Q: What does r2SCAN give for La₆RuRh₂Pt (space group No. 146)?
A: The colour CIELAB (L*) is 76, the colour CIELAB (a*) is 0.00, the colour CIELAB (b*) is 0.00 and the colour CIELAB (C*) is 0.00.

Q: What does r²SCAN+U shifted to the HSE06 gap give for CsW(PO₄)₂ (space group No. 12)?
A: The calculated onset above band gap is 0.12 eV, the onset of direct absorption at 10 per μm is 3.45 eV, the direct absorption at 589 nm is 1.1 per μm and the efficiency of an ideal solar cell 0.5 μm thick by direct absorption is 11.3 %.

Task: estimate the r2SCAN result for Zr₄Cu (space group No. 87).
Answer: colour CIELAB (L*) 79, colour CIELAB (a*) 2, colour CIELAB (b*) -1 and colour CIELAB (C*) 2

Q: What does r²SCAN+rVV10 shifted to the HSE06 gap give for Tl₃Ge₂Br₇ (space group No. 139)?
A: The refractive index at 589 nm (across c) is 2.88 and the refractive index at 589 nm (along c) is 2.81.